Simulation summary

Crystal & Case & Functional & Remark & Most stable charge state for EF at the valence band maximum of monolayer WS2 [e] & Stable charge state with the Fermi level at the conduction band minimum of monolayer WS2 [e] \\
\hline
H-decorated V_S near the interface between amorphous HfO2 and monolayer WS2 & at a depth of 1.5 Å in single-layer WS2 from interface 1 & r2SCAN+rVV10 & one site in one model; shallow levels aren't counted; the passivant doesn't stay bonded at the defect; its depth differs with its charge & 1 & -1 \\